{"compound": "C dangling bond (backed by three C, a C on a Si site of the top layer) with N in place of the C near the interface of SiO2 on the polar faces of 4H-SiC (model 4)", "system": "at a depth of 1.1 Å in 4H-SiC, measured from interface 1 between its Si face (0001) and SiO2", "method": "HISS", "remark": "one site in one model; shallow levels aren't counted", "most stable defect charge state at the valence-band edge of 4H-SiC [e]": 1, "lowest-formation-energy charge state at the 4H-SiC conduction band minimum [e]": 0.00}